Simulation summary

At the transition-state theory on r2SCAN+rVV10 (no better than guessing on published processes) level, the initial uptake of HfI4 after the inhibitor trimethoxy(propyl)silane (100 Pa; a full layer wherever it stays) on Ru(0001) (clean) vs. a-HfO₂ (6.7 OH nm⁻²) (precursor pressure of 10 Pa) (remark: this method missed its lab check on sticking probabilities; first steps on ideal surfaces, not a film's selectivity; one patch of a glass that a learned potential made; this approach missed its lab check on selectivity; uptake on Ru(0001) is rough) shows a log10(R_Ru(0001)/R_HfO₂) for uptake at 150 °C of 7.7.